Simulation summary

Formula	Space group	Case	Functional	Remark	Specific surface energy [J/m2]
In₃SbTe₃	Cm	(511) slab	r2SCAN+rVV10	-	0.47
CuBeSi₃As₅	P1	(1̄11) slab	r2SCAN	may be polar	0.95
HfZr₅N₈	Cm	(001) slab	r2SCAN	-	1.55
LuInN₂	R3̄m	(101̄4) slab	r2SCAN+rVV10	-	1.35
Pb3SnGe4Te8	R3m	(01-12) surface	r2SCAN+rVV10	-	0.36
NbRhGe	F4̄3m	(331) slab	r2SCAN+rVV10	may be polar	2.53
ErNiZnSi₂	Cmmm	(010) slab, no spin	r2SCAN	-	1.00
wurtzite BeTe	P6₃mc	(213̄0) slab	r2SCAN	-	0.41